Computed values

compound; symmetry; theory; formation energy [eV per atom]; lab value
Ga₄Au₂Ca; Pnma, #62; DFT-r2SCAN; -0.5; -
NpKCl₅; C2/c, #15; r2SCAN+rVV10; -2.2; -
Rh₅CrAs; P4/mmm, #123; DFT-r2SCAN; -0.2; -
TmCaTlBr₆; P-31c, #163; r2SCAN+rVV10; -1.9; -
Sc₃Y₄; C2/m, #12; DFT-r2SCAN; 0.1; -
tricopper silicide (Cu₃Si); Cmcm, #63; DFT-r2SCAN; -0.1; Cu3Si (phase not stated): formation enthalpy -13.6 kJ/mol
ZrScGe₂; P2/c, #13; DFT-r2SCAN; -0.9; -
Ba3AuSn3; C2/m; DFT-r2SCAN; -0.8; -